First-principles data

We ran HSE06 on N at the O position next to N at the O position (NO–NO) in anatase titanium dioxide (I4_1/amd) (charge -1, spin 1/2, about C1 symmetry, nucleus: Ti with 2 N at 1.87 to 1.96 Å and 4 O at 1.96 to 2.04 Å, 1.96 Å from the atom with the most spin) (remark: this charge is never the stable one) and found that its isotropic ⁴⁷Ti hyperfine coupling a is 3.12 MHz, its axial ⁴⁷Ti hyperfine coupling b (A∥ = a + 2b) is -0.37 MHz, its quadrupole coupling eQVzz/h of ⁴⁷Ti is 25.7 MHz, its field-gradient asymmetry η is 0.48, its net spin on the atom (in its Voronoi cell) is -0.047 electrons and its net s spin on the atom (in its PAW sphere) is -0.002 electrons.